{"compound": "Pd6Ag2B", "space_group": "Fm-3m", "system": "(111) slab, 13.9 Å thick", "method": "HSE06 hybrid DFT", "mean density of states in a window of roughly ±0.2 eV centred on EF [states/eV per atom]": 0.211}
{"compound": "V3W", "space_group": "Fm-3m", "system": "neutral missing vanadium atom (next to 8 V), 32-atom supercell, W-rich conditions", "method": "BEEF-vdW", "remark": "doubtful: it includes the strain energy of another functional's geometry", "energy of formation [eV]": 2.98}
{"compound": "Ce2YCd9", "space_group": "Immm", "method": "GGA-PBEsol", "magnetization M [Bohr magnetons per atom]": 0.15}
{"compound": "Pd5Al2", "space_group": "P-1", "system": "neutral missing Pd atom (13-fold site), 28-atom simulation cell", "method": "GGA-PBEsol", "mean density of states in a window of roughly ±0.4 eV centred on EF [states/eV per atom]": 0.412}
{"compound": "Ta2WV3C6", "space_group": "C2/m", "system": "neutral missing vanadium atom (site 1 of 2), 24-atom simulation cell", "method": "BLYP", "mean density of states in a window of roughly ±0.4 eV centred on EF [states/eV per atom]": 0.450}
{"compound": "La2NiCuSi4", "space_group": "C2", "method": "r2SCAN meta-GGA", "mean density of states in a window of roughly ±0.4 eV centred on EF [states/eV per atom]": 0.298}
{"compound": "HfTi3C2N2", "space_group": "Pmmm", "method": "WC", "mean density of states in a window of roughly ±0.4 eV centred on EF [states/eV per atom]": 0.306}
{"compound": "YCuMoWO8", "space_group": "P1", "method": "HSE06 hybrid DFT", "strong-absorption onset (α = 10 μm⁻¹) [eV]": 2.333, "spectral reflectance at 589 nm [%]": 23.35, "real part of the complex refractive index at 589 nm": 2.869, "k at 589 nm": 0.061, "real part of the complex refractive index at 193 nm": 2.473, "k at 193 nm": 1.346}
{"compound": "MgSc2Br6", "space_group": "C2/m", "system": "neutral missing Sc atom, vs. pure elements, 27 atoms/cell", "method": "r²SCAN+rVV10", "energy of formation [eV]": 0.36}
{"compound": "A15 Ta3Au", "space_group": "Pm-3n", "system": "substitutional vanadium impurity at the Au site, 12.5% V doping", "method": "TM", "mean density of states in a window of roughly ±0.4 eV centred on EF [states/eV per atom]": 1.012}
{"compound": "Li2SrAg2P2", "space_group": "R-3m", "method": "GGA-PBEsol", "formation energy per atom [eV/atom]": -0.66}
{"compound": "ZrTaIr2", "space_group": "P4/mmm", "system": "neutral missing Ir atom, 32-atom simulation cell", "method": "r2SCAN meta-GGA", "average outward relaxation of the first-neighbor shell around the defect [Å]": -0.020, "maximum atomic displacement in the host lattice [Å]": 0.246}
{"compound": "In5Se8", "space_group": "I-4m2", "system": "neutral antisite In on the Se sublattice (3-fold site), 26-atom simulation cell", "method": "vdW-DF3-opt2", "mean density of states in a window of roughly ±0.4 eV centred on EF [states/eV per atom]": 0.181}
{"compound": "Hf3RhPd2Al3", "space_group": "P-62m", "method": "GGA-PBEsol", "mean density of states in a window of roughly ±0.2 eV centred on EF [states/eV per atom]": 0.586, "C11 [GPa]": 216.0, "C12 [GPa]": 109.2, "C13 [GPa]": 159.8, "C33 [GPa]": 139.3, "C44 [GPa]": 89.20}
{"compound": "MoAs", "space_group": "P-6m2", "method": "r2SCAN meta-GGA", "atomic volume [Å3/atom]": 16.2}
{"compound": "Au12In3Bi", "space_group": "Amm2", "system": "neutral missing Au atom (site 3 of 7), 32-atom simulation cell", "method": "GGA-PBEsol", "mean density of states in a window of roughly ±0.4 eV centred on EF [states/eV per atom]": 0.287}
{"compound": "Y3AlN", "space_group": "Cmcm", "system": "neutral missing Y atom (15-fold site), 30-atom simulation cell", "method": "DFT-LDA", "mean density of states in a window of roughly ±0.4 eV centred on EF [states/eV per atom]": 0.742}
{"compound": "Y2BiSbO8", "space_group": "Cmmm", "method": "r²SCAN+rVV10", "formation energy per atom [eV/atom]": -2.40}
{"compound": "Ti3Sn", "space_group": "Cmcm", "system": "(110) slab, 5.0 Å thick", "method": "HSE06 hybrid DFT", "work function Φ [eV]": 4.37}
{"compound": "Mo3ReS6Se2", "space_group": "Imm2", "system": "substitutional Ta impurity at the Mo site (next to 6 S), 1-in-6 replacement", "method": "v2-sregTM", "mean density of states in a window of roughly ±0.4 eV centred on EF [states/eV per atom]": 0.161}
{"compound": "Sn", "space_group": "Pa-3", "method": "DFT-LDA", "mean density of states in a window of roughly ±0.2 eV centred on EF [states/eV per atom]": 0.438}
{"compound": "Ir2Al3", "space_group": "P-3m1", "method": "HSE06 hybrid DFT", "mean density of states in a window of roughly ±0.4 eV centred on EF [states/eV per atom]": 0.416}
{"compound": "RuPt", "space_group": "R-3m", "method": "r²SCAN+SOC", "remark": "doubtful: it includes the strain energy of another functional's geometry", "formation energy per atom [eV/atom]": 0.00}
{"compound": "LaScNiP2", "space_group": "P63mc", "system": "(10-10) slab, 13.8 Å thick", "method": "HISS+SOC", "remark": "doubtful: this k-mesh is coarse for a metal", "work function Φ [eV]": 3.35}